Simulation summary

transition-state theory on rev-vdW-DF2//r2SCAN+rVV10 run on bare Ru(0001), reaction [C5H6O2]H* + RuCp2 → [C5H6O2]Ru(C5H5)* + CpH (RuCp2 = bis(cyclopentadienyl)ruthenium) at a full inhibitor layer of acetylacetone (enol) (bound by Hacac → C5H7O2* + ½ H2; 2.5 per nm²), 1.57 nm² cell, gas at 10 Pa (remark: not checked against measurements; with estimated vibrations) finished: log10 of the first-order rate constant for reaction of the adsorbed species, in s⁻¹, at 250 °C = -10.7